splitting of CH₃CH* into CH₃* and CH* on the NbSi₂(101̄2) surface with silicon as the outermost layer / rev-vdW-DF2 (remark: this method missed its lab check) / intrinsic activation energy of the surface step, from the adsorbed reactant 1.77 eV
the reaction Ru(Me-amd)2(CO)2* → Ru(CH3NC(CH3)NCH2)(Me-amd)(CO)2* + H* on Ru/Si-terminated CsCl-type RuSi(110), Me-amd: N,N'-dimethylacetamidinate / RPBE//rev-vdW-DF2 (remark: no saddle, and the path may rise further) / peak energy of the proposed reaction pathway with respect to the gaseous reactant 0.90 eV